At the r²SCAN molecular dynamics level, the recoil ejection of Al from the surface of bare α-Al2O3(1-102) (kick along the outward normal to the Al atom, which has 5 Al-O bonds to the surface and lies 0.41 Å below the highest atom, 1.22 nm² cell at 0 K) (remark: not checked against measurements) shows a minimum recoil energy for ejection of 19.6 eV and a threshold recoil energy normalized to the frozen-atom removal energy of 1.24.

At the r²SCAN molecular dynamics level, the recoil ejection of F from the surface of initially bare α-quartz SiO2(0001), closed by siloxane bridges, then modified (added HF: 0.7 per nm²) (outermost F atom with 1 F-Si bond to the surface, recoil along the outward surface normal, 1.44 nm² cell, 0 K) (remark: not checked against measurements) shows a minimum recoil energy for ejection of 8.13 eV and a threshold recoil energy normalized to the frozen-atom removal energy of 1.15.

At the r²SCAN molecular dynamics level, the recoil ejection of SiH from the surface of Si(111), with one H on each top Si atom, then modified (added H: 1.7 per nm²) (whole SiH group kicked along the outward surface normal, 3 Si–Si bonds to the surface, group's Si atom 1.50 Å below the topmost atom, 1.15 nm² cell, 0 K) (remark: this method missed its lab check on differences between elements' cohesive energies) shows a minimum recoil energy for ejection of 9.64 eV and a threshold recoil energy normalized to the frozen-atom removal energy of 1.33.

At the r²SCAN molecular dynamics level, the recoil ejection of TiO from the surface of initially bare TiN(100), then modified (N replaced by 2 O: 1.4 per nm²) (kick along the outward normal to the group TiO as a whole, which has 4 Ti-N and 1 Ti-O bonds to the surface and whose Ti lies 1.65 Å below the highest atom, 0.71 nm² cell at 0 K) (remark: not checked against measurements; the threshold for a recoil of one of its atoms alone could be quite different) shows a minimum recoil energy for ejection of 7.31 eV and a threshold recoil energy normalized to the frozen-atom removal energy of 0.99.

According to r²SCAN molecular dynamics, the recoil ejection of Cl from the surface of pristine Ru(0001) after an uptake of 7.9 Cl atoms nm⁻² (T = 0 K, cell area A = 0.76 nm², outward recoil ⊥ surface, outermost Cl bound to 3 substrate Ru atoms) (remark: this method missed its lab check on differences between elements' cohesive energies) has a minimum recoil energy for ejection of 3.34 eV and a threshold recoil energy normalized to the frozen-atom removal energy of 1.04.

At the r²SCAN molecular dynamics level, the recoil ejection of O from the surface of bare amorphous HfO2 (kick along the outward normal to the O atom, which has 2 O-Hf bonds to the surface and is outermost, 1.19 nm² cell at 0 K) (remark: not checked against measurements; a learned potential made the glass) shows a minimum recoil energy for ejection of 10.2 eV and a threshold recoil energy normalized to the frozen-atom removal energy of 1.06.

According to r²SCAN molecular dynamics, the recoil ejection of Ge(SH) from the surface of Ge(100)-(2×1), with one SH and one H on each dimer, and every SH on the same side of the row (kick along the outward normal to the group Ge(SH) as a whole, which has 3 Ge-Ge bonds to the surface and whose Ge lies 2.38 Å below the highest atom, 1.28 nm² cell at 0 K) (remark: this method missed its lab check on differences between elements' cohesive energies; the threshold for a recoil of one of its atoms alone could be quite different) has a minimum recoil energy for ejection of 6.75 eV and a threshold recoil energy normalized to the frozen-atom removal energy of 1.35.

According to r²SCAN molecular dynamics, the recoil ejection of NH4 from the surface of rearranged form of amorphous Si3N4 with NH2 and NH, then modified (added HCl: 5.2 per nm²) (kick along the outward normal to the group NH4 as a whole, which has no covalent bonds to the surface and whose N lies 1.01 Å below the highest atom, 1.16 nm² cell at 0 K) (remark: not checked against measurements; it's an ion on the surface but leaves neutral, so this includes moving an electron; a learned potential made the glass; the threshold for a recoil of one of its atoms alone could be quite different) has a minimum recoil energy for ejection of 5.75 eV and a threshold recoil energy normalized to the frozen-atom removal energy of 1.06.

At the r²SCAN molecular dynamics level, the recoil ejection of GeH from the surface of Si0.5Ge0.5(100), with OH on each dimer's Si and H on its Ge, on alternate sides of the row (kick along the outward normal to the group GeH as a whole, which has 1 Ge-Ge and 2 Ge-Si bonds to the surface and whose Ge lies 2.12 Å below the highest atom, 1.22 nm² cell at 0 K) (remark: not checked against measurements) shows a threshold recoil energy (at which the Ge leaves as Ge) of 7.95 eV.